Simulation summary

With r2SCAN with hybrid band edges, we obtain for amorphous BaZrO₃ on top of 4H-SiC (remark: a learned potential made the glass; this method failed a lab check: barrier for electrons) a conduction-edge offset (insulator relative to the semiconductor) of 0.273 eV. Calculations on 1L PtSe₂ contacted by NbS₂ with r2SCAN+rVV10 with HSE06 band edges (remark: this method failed a lab check: a barrier's change between two contacts, against spectra) yield a Schottky barrier height for electrons of 1.57 eV and a Schottky barrier height for holes of 0.167 eV. Calculations on a film of Ti (101̄1) [P6₃/mmc] on SrTiO₃ (100) [Pm3̄m] with r2SCAN+rVV10 with HSE06 band edges (remark: this method failed a lab check: a barrier's change between two metals on one substrate) yield a Schottky barrier height for electrons of 0.184 eV and a Schottky barrier height for holes of 3.15 eV. With r2SCAN+rVV10 with HSE06 band edges, we obtain for a film of Al (100) [Fm3̄m] on SrO (100) [Fm3̄m] (remark: this method failed a lab check: a barrier's change between two metals on one substrate) a Schottky barrier height for electrons of 1.50 eV and a Schottky barrier height for holes of 3.27 eV. Calculations on a film of Ti₂GaC (0001) [P6₃/mmc] on BeS (100) [F4̄3m] with r2SCAN+rVV10 with HSE06 band edges (remark: this method failed a lab check: a barrier's change between two metals on one substrate) yield a Schottky barrier height for electrons of 1.42 eV and a Schottky barrier height for holes of 2.66 eV. With r2SCAN+rVV10 with HSE06 band edges, we obtain for a film of La (0001) [P6₃/mmc] on Li₃Sb (110) [Fm3̄m] (remark: this method failed a lab check: a barrier's change between two metals on one substrate) a Schottky barrier height for electrons of 0.206 eV and a Schottky barrier height for holes of 0.822 eV. With r2SCAN with HSE06 band edges, we obtain for Si (111) with a CaGe₂ overlayer a Schottky barrier height for electrons of 0.200 eV and a Schottky barrier height for holes of 0.919 eV. Calculations on BeTe (001) with a TiGe₂ overlayer with r2SCAN with HSE06 band edges (remark: this method failed a lab check: a barrier's change between two contacts on one III–V crystal; this method failed a lab check: a barrier's change between two nitrides or other such compounds on Si or Ge) yield a Schottky barrier height for electrons of 1.79 eV and a Schottky barrier height for holes of 0.622 eV. With r2SCAN+rVV10 with HSE06 band edges, we obtain for a film of Co₂Si (101) [Pnma] on BiInO₃ (100) [Pna2₁] (remark: this method failed a lab check: a barrier's change between two metals on one substrate) a Schottky barrier height for electrons of 1.78 eV and a Schottky barrier height for holes of 2.06 eV. With r2SCAN+rVV10 with HSE06 band edges, we obtain for a film of Mo₂C (101) [Pbcn] on MoO₃ (100) [Pnma] (remark: this method failed a lab check: a barrier's change between two metals on one substrate) a Schottky barrier height for electrons of 0.247 eV and a Schottky barrier height for holes of 2.96 eV. Calculations on Rh (001) on top of BeAl₂O₄ (100) with r2SCAN+rVV10 with HSE06 band edges yield a Schottky barrier height for electrons of 5.37 eV. With r2SCAN with HSE06 band edges, we obtain for In on InP(001) (remark: this method failed a lab check: a barrier's change between two contacts on one III–V crystal; this method failed a lab check: a barrier's change between two nitrides or other such compounds on Si or Ge) a Schottky barrier height for electrons of 0.414 eV and a Schottky barrier height for holes of 0.922 eV. In experiments on In on InP, the Schottky barrier for electrons is 0.35 eV (single crystal, (110) face, n-type, clean UHV-cleaved surface, I-V). Calculations on Pnma Pt2Ge3(100) on P63mc AlN(10-10) with r2SCAN+rVV10 with HSE06 band edges (remark: this method failed a lab check: a barrier's change between two metals on one substrate) yield a Schottky barrier height for electrons of 3.12 eV and a Schottky barrier height for holes of 2.52 eV. Calculations on a film of PtSe₂ (0001) [P3̄m1] on La₂O₂S (011̄1) [P3̄m1] with r2SCAN+rVV10 with HSE06 band edges (remark: this method failed a lab check: a barrier's change between two metals on one substrate) yield a Schottky barrier height for electrons of 2.82 eV and a Schottky barrier height for holes of 1.26 eV. With r2SCAN+rVV10 with HSE06 band edges, we obtain for a film of Ti₃Al (202̄1) [P6₃/mmc] on CuI (110) [F4̄3m] (remark: this method failed a lab check: a barrier's change between two metals on one substrate) a Schottky barrier height for electrons of 1.16 eV and a Schottky barrier height for holes of 1.40 eV. With r2SCAN+rVV10 with HSE06 band edges, we obtain for Pm-3m ScPt3(100) on Fm-3m CaS(100) (remark: this method failed a lab check: a barrier's change between two metals on one substrate) a Schottky barrier height for electrons of 1.36 eV and a Schottky barrier height for holes of 2.04 eV. Calculations on a film of TbAs (100) [Fm3̄m] on CaS (100) [Fm3̄m], fit 2 with r2SCAN+rVV10 with HSE06 band edges (remark: this method failed a lab check: a barrier's change between two metals on one substrate; 4f levels left out) yield a Schottky barrier height for electrons of 1.60 eV and a Schottky barrier height for holes of 1.80 eV. With r2SCAN+rVV10 with HSE06 band edges, we obtain for Rh (001) on top of Mg₂SiO₄ (100) a Schottky barrier height for electrons of 3.61 eV. With r2SCAN+rVV10 with HSE06 band edges, we obtain for a film of LuMg (100) [Pm3̄m] on CaS (100) [Fm3̄m] (remark: this method failed a lab check: a barrier's change between two metals on one substrate) a Schottky barrier height for electrons of 0.299 eV and a Schottky barrier height for holes of 3.10 eV. Calculations on 1L MoSe₂ contacted by Cr (100) with r2SCAN+rVV10 with HSE06 band edges (remark: this method failed a lab check: a barrier's change between two contacts, against spectra) yield a Schottky barrier height for electrons of 0.671 eV and a Schottky barrier height for holes of 1.13 eV. With r2SCAN+rVV10 with HSE06 band edges, we obtain for Pt(001) on ScPO4(100) (zircon structure) a Schottky barrier height for electrons of 2.94 eV. Calculations on Si (100) with a Mo overlayer with r2SCAN with HSE06 band edges yield a Schottky barrier height for electrons of 0.436 eV and a Schottky barrier height for holes of 0.683 eV. Experiment gives Mo on Si a Schottky barrier for electrons of 0.68 eV (n-type Si) and a Schottky barrier for holes of 0.42 eV (p-type Si). With r2SCAN+rVV10 with HSE06 band edges, we obtain for P-3m1 Ti2O(10-10) on Pnma P2O5(100) (remark: this method failed a lab check: a barrier's change between two metals on one substrate) a Schottky barrier height for electrons of 1.63 eV and a Schottky barrier height for holes of 5.97 eV. Calculations on a film of TiTe₂ (0001) [P3̄m1] on BaS (100) [Fm3̄m] with r2SCAN+rVV10 with HSE06 band edges (remark: this method failed a lab check: a barrier's change between two metals on one substrate) yield a Schottky barrier height for electrons of 2.37 eV and a Schottky barrier height for holes of 0.696 eV. With r2SCAN+rVV10 with HSE06 band edges, we obtain for Rh(001) on Pb-ended PbTiO3(100) (tetragonal perovskite structure) a Schottky barrier height for electrons of 1.45 eV. With r2SCAN+rVV10 with HSE06 band edges, we obtain for a film of La (0001) [P6₃/mmc] on BAs (111)B [F4̄3m], fit 2 (remark: this method failed a lab check: a barrier's change between two metals on one substrate) a Schottky barrier height for electrons of 0.597 eV and a Schottky barrier height for holes of 1.16 eV. With r2SCAN+rVV10 with HSE06 band edges, we obtain for a film of Ti₂AlC (0001) [P6₃/mmc] on AlN (101̄0) [P6₃mc], fit 4 (remark: this method failed a lab check: a barrier's change between two metals on one substrate) a Schottky barrier height for electrons of 2.44 eV and a Schottky barrier height for holes of 3.20 eV. Calculations on a film of W (100) [Pm3̄n] on InF₃ (101̄4) [R3̄c] with r2SCAN+rVV10 with HSE06 band edges (remark: this method failed a lab check: a barrier's change between two metals on one substrate) yield a Schottky barrier height for electrons of 1.23 eV and a Schottky barrier height for holes of 5.21 eV. Calculations on a film of LaCuO₃ (112̄0) [R3̄c] on ZnS (110) [F4̄3m] with r2SCAN+rVV10 with HSE06 band edges (remark: this method failed a lab check: a barrier's change between two metals on one substrate) yield a Schottky barrier height for electrons of 2.95 eV and a Schottky barrier height for holes of 0.451 eV. With r2SCAN+rVV10 with HSE06 band edges, we obtain for a film of Nb₂AlC (0001) [P6₃/mmc] on AlN (0001)A [P6₃mc] (remark: this method failed a lab check: a barrier's change between two metals on one substrate) a Schottky barrier height for electrons of 2.54 eV and a Schottky barrier height for holes of 3.11 eV. With r2SCAN+rVV10 with HSE06 band edges, we obtain for a film of Ti₅Si₄ (001) [P4₁2₁2] on Rb₂O (100) [Fm3̄m] (remark: this method failed a lab check: a barrier's change between two metals on one substrate) a Schottky barrier height for electrons of 0.900 eV and a Schottky barrier height for holes of 1.85 eV. With r2SCAN+rVV10 with HSE06 band edges, we obtain for I4/mmm In(001) on P42/mnm MgSb2O6(100) (remark: this method failed a lab check: a barrier's change between two metals on one substrate) a Schottky barrier height for electrons of 0.0736 eV and a Schottky barrier height for holes of 3.20 eV.